Calculated properties

Task: estimate the r2SCAN+SOC result for K3Nb3O6(BO3)2 (P-62m).
Answer: hole-band spin splitting 0.00 meV and conduction-electron spin splitting 0.00 meV

Q: What does r2SCAN+SOC give for TaBr5 (C2/m)?
A: The hole-band spin splitting is 0.00 meV, the coefficient α of the SOC-induced valence-band spin splitting is 0.00 eV Å, the conduction-electron spin splitting is 0.00 meV and the linear spin-splitting coefficient of the conduction band is 0.00 eV Å.

Task: estimate the r2SCAN+SOC result for HgIn2Te2Se2 (P1).
Answer: hole-band spin splitting 6 meV, coefficient α of the SOC-induced valence-band spin splitting 0.42 eV Å, conduction-electron spin splitting 5 meV and linear spin-splitting coefficient of the conduction band 0.45 eV Å

Task: estimate the r2SCAN+SOC result for Ca3Ce2ZrN6 (C2/m).
Answer: hole-band spin splitting 0.00 meV, coefficient α of the SOC-induced valence-band spin splitting 0.00 eV Å, conduction-electron spin splitting 0.00 meV and linear spin-splitting coefficient of the conduction band 0.00 eV Å

Q: What does r2SCAN+SOC give for SrZnOTe (Pnma)?
A: The hole-band spin splitting is 0.00 meV, the coefficient α of the SOC-induced valence-band spin splitting is 0.00 eV Å, the conduction-electron spin splitting is 0.00 meV and the linear spin-splitting coefficient of the conduction band is 0.00 eV Å.

Q: What does r2SCAN+SOC give for La2SbN (Pnma)?
A: The hole-band spin splitting is 0.00 meV, the coefficient α of the SOC-induced valence-band spin splitting is 0.00 eV Å, the conduction-electron spin splitting is 0.00 meV and the linear spin-splitting coefficient of the conduction band is 0.00 eV Å.

Q: What does r2SCAN+SOC give for Na2CaOsO6 (P21/c)?
A: The hole-band spin splitting is 0.00 meV, the coefficient α of the SOC-induced valence-band spin splitting is 0.00 eV Å, the conduction-electron spin splitting is 0.00 meV and the linear spin-splitting coefficient of the conduction band is 0.00 eV Å.

Task: estimate the r2SCAN+SOC result for Bi3AsS6 (Cmc21).
Answer: hole-band spin splitting 13 meV and conduction-electron spin splitting 260 meV

Task: estimate the r2SCAN+SOC result for CsCl-type TlCl.
Answer: hole-band spin splitting 0.00 meV, coefficient α of the SOC-induced valence-band spin splitting 0.00 eV Å, conduction-electron spin splitting 0.00 meV and linear spin-splitting coefficient of the conduction band 0.00 eV Å

Q: What does r2SCAN+SOC give for K2Ga2As2O7 (Imm2)?
A: The hole-band spin splitting is 1 meV, the conduction-electron spin splitting is 3 meV and the linear spin-splitting coefficient of the conduction band is 0.09 eV Å.

Q: What does r2SCAN+SOC give for Cs3KSb2O5 (Cm)?
A: The hole-band spin splitting is 0.00 meV and the conduction-electron spin splitting is 0.00 meV.

Task: estimate the r2SCAN+SOC result for Ca3Sn2O7 (Cmcm).
Answer: hole-band spin splitting 0.00 meV, coefficient α of the SOC-induced valence-band spin splitting 0.00 eV Å, conduction-electron spin splitting 0.00 meV and linear spin-splitting coefficient of the conduction band 0.00 eV Å

Task: estimate the r2SCAN+SOC result for MgInAlS4 (I-4).
Answer: hole-band spin splitting 0.00 meV and conduction-electron spin splitting 0.00 meV

Task: estimate the r2SCAN+SOC result for Sr3(SH)4S (P-3m1).
Answer: hole-band spin splitting 0.00 meV, coefficient α of the SOC-induced valence-band spin splitting 0.00 eV Å, conduction-electron spin splitting 0.00 meV and linear spin-splitting coefficient of the conduction band 0.00 eV Å

Q: What does r2SCAN+SOC give for Na2Li2PtO4 (C2/m)?
A: The hole-band spin splitting is 0.00 meV, the coefficient α of the SOC-induced valence-band spin splitting is 0.00 eV Å, the conduction-electron spin splitting is 0.00 meV and the linear spin-splitting coefficient of the conduction band is 0.00 eV Å.

Task: estimate the r2SCAN+SOC result for YPSe3S (P-1).
Answer: hole-band spin splitting 0.00 meV, coefficient α of the SOC-induced valence-band spin splitting 0.00 eV Å, conduction-electron spin splitting 0.00 meV and linear spin-splitting coefficient of the conduction band 0.00 eV Å